Mg1 Y1 Zn4 (P6/mmm, No. 191) by r²SCAN → enthalpy of formation -0.33 eV atom⁻¹
chalcopyrite AgAlSe₂ by PET-OMAD-S (machine-learned potential) → isotropic average of the lattice thermal conductivity tensor at 300 K 0.825 W/(m·K), lattice thermal conductivity κ⊥ (normal to c) at 300 K 0.843 W/(m·K), phonon thermal conductivity along the c-axis at 300 K 0.789 W/(m·K), average κL at 300 K (isotopically pure) 0.828 W/(m·K)
C1 N1 Zr2 (I4₁/amd, No. 141), constrained to the Ti₂CN lattice by r²SCAN → electronic density of states near the Fermi level (within about 0.2 eV) 0.187 states/eV per atom
Cr1 Hf2 In1 (P4/mmm, No. 123), uniaxial strain ∥ [100]: +2.4% by r²SCAN → c 6.778 Å, crystallographic density Dx 11.39 g/cm^3, ⟨dNN⟩ 2.858 Å, shortest Cr–neighbor distance in the first coordination shell 2.792 Å, distance from chromium to the furthest atom in its first coordination sphere 2.792 Å, average transverse strain -0.827 %
Mg3CdO4 (Cmmm) by BEEF-vdW → V/N 10.8 Å^3/atom
Mg3 S2 Se1 (R3m, No. 160) by HSE → computed smallest valence-to-conduction band gap at the same k-point 3.827 eV
F4 Lu1 S4 Sc3 (I4mm, No. 107), +1.5% (110) biaxial strain by r²SCAN → lattice parameter along the a axis 5.067 Å, c 13.46 Å, crystallographic density Dx 4.942 g/cm^3, ⟨dNN⟩ 2.429 Å, shortest Sc–neighbor distance in the first coordination shell 2.285 Å, distance from scandium to the furthest atom in its first coordination sphere 2.415 Å
Co2 Nb1 (Immm, No. 71) by GGA-PBEsol → electronic density of states near the Fermi level (within about 0.2 eV) 1.346 states/eV per atom, average Fermi velocity 2.438 10⁵ m/s, spin polarization ratio near the Fermi energy -40.49 %, maximum spin magnetic moment on a single atom 0.871 Bohr magnetons
Co3 Cu1 Ti4 (Pmmm, No. 47) by r²SCAN (remark: doubtful) → lattice parameter along the a axis 3.010 Å, cell parameter along the b axis 4.265 Å, c 8.491 Å, crystallographic density Dx 6.579 g/cm^3, ⟨dNN⟩ 2.592 Å
As1 K1 P2 Zn4 (P4/mmm, No. 123), constrained to the RbZn₄P₂As lattice by DD-r²SCANH → computed smallest valence-to-conduction band gap at the same k-point 1.177 eV
As3 Ga5 In1 P3 (P3m1, No. 156) by r²SCAN → electron band mass 0.09 m0
Ca1 Cu1 Pd1 Zn1 (R3m, No. 160) by WC → V/N 19.1 Å^3/atom